Simulation summary

r2SCAN-D4//ωB97X-D3(BJ) predicts that electron-impact ion-pair formation from gas-phase GeH<sub>3</sub>Br giving GeH<sub>2</sub>Br⁺ and H⁻ (remark: not checked against measurements) has a thermochemical threshold E<sub>th</sub>(0 K) of 10.66 eV.
PBE0-D3(BJ)/SMD//B3LYP-D4 predicts that the aqueous cleavage of the Si-H bond of SiH(SiH3)2-H (a cluster model of silicon) by OH⁻ with N(CH3)4⁺ (associative mechanism, 3 additional explicit waters, preformed etchant complex at 1 mol/L) (remark: this method missed its lab check) has a Gibbs free energy of the reactant complex relative to the separated reactants at 25 °C of 22.7 kJ/mol, a relative Gibbs energy of TS1 (Si-O formation, 25 °C, separated reactants taken as zero) of 50.8 kJ/mol, a Gibbs free energy at 25 °C of adduct intermediate Int1 referenced to the infinitely separated reactants of 33.4 kJ/mol, a Gibbs free energy of the second intermediate (bond cleaved, new group on the central atom) relative to the separated reactants at 25 °C of 48.4 kJ/mol and a ΔG(separated reactants → product complex) at 25 °C of -45.5 kJ/mol.
scalar-relativistic MP2 predicts that an isolated pair of neutral Al and Ag atoms (lowest electronic state found, head-on collision, by centre-of-mass energy) (remark: not checked against measurements) has a r<sub>min</sub>(E = 1000 eV) of 0.525 angstrom and a r<sub>min</sub>(E = 3000 eV) of 0.3546 angstrom.
LDA gives Nd-doped wurtzite AlN with Nd on 16.7% of cation sites (zero stress, one Al<sub>40</sub>Nd<sub>8</sub>N<sub>48</sub> special quasirandom structure (SQS), single-domain) (remark: not checked against measurements) a C<sub>11</sub> of 295 GPa, a C<sub>12</sub> of 138 GPa, a C<sub>13</sub> of 114 GPa, a C<sub>33</sub> of 299 GPa and a C<sub>44</sub> of 81 GPa.
PBEsol on rescaled r2SCAN geometries gives a suspended (110)-oriented film, 0.63 nm in thickness, of RhAl in Pm-3m (slab of 3 atomic layers, ordered Cl adlayer (8 atoms/nm²) on the top surface, 300 K, transport along [001]) (remark: not checked against measurements; the adsorbed atoms are so close that they probably repel and overlap) a ballistic conductance per unit width at E − E<sub>F</sub> = -0.2 eV of 5.39 G₀/nm, a ballistic conductance per unit width at E − E<sub>F</sub> = -0.1 eV of 5.70 G₀/nm, a ballistic conductance per unit width at E − E<sub>F</sub> = +0.1 eV of 6.18 G₀/nm and a ballistic conductance per unit width at E − E<sub>F</sub> = +0.2 eV of 5.84 G₀/nm.
r2SCAN+rVV10 predicts that rock-salt MgO with 2 Be for Mg in 16 formula units (one quasi-random cell, stress-free, space group Cm, pseudocubic axes a ≤ b ≤ c) (remark: this method missed its lab check) has a soft phonon frequency for polarization along a of 460 1/cm, a soft-mode frequency ω<sub>s</sub> in the b direction of 460 1/cm, a soft TO mode frequency for E ∥ c of 409 1/cm, a soft-mode dielectric strength normalised to the sum over all polar phonons (E ∥ a) of 0.13, a soft-mode share of the b-axis lattice permittivity of 0.13 and a Δε<sub>soft</sub>/ε<sub>ion</sub> along c of 0.38.
rev-vdW-DF2 predicts that the band of the umbrella of CH3 bonded to N (mixed with the antisymmetric deformation of CH3 bonded to N; 6 modes per cell) at the reacting site after the step N-H* + Hf(NMe2)4 → N-Hf(NMe2)3* + HNMe2 on (10-10) face of AlN whose topmost Al atoms each carry one NH<sub>2</sub> and whose topmost N atoms each carry one H (lateral cell size 0.9 nm²) (remark: not checked against measurements; the product may have lower forms) has an IR intensity per cell from the dynamic dipole normal to the surface of 1.1 km/mol.
ωB97M-V/SMD//B3LYP-D4 predicts that the second transition state in the aqueous cleavage of the Si-Cl bond of Si(OSiH3)(OH)2-Cl (a cluster model of SiO2 with leftover Cl) by F⁻ (3 further explicit waters, etchant at 1 mol/L, associative path; at this point: Si-Cl breaks) has a Si-Cl Wiberg bond order (bond to the leaving group) of 0.34, an IAO partial charge of the central Si of 1.88 e and an IAO atomic charge on the departing Cl atom of -0.71 e.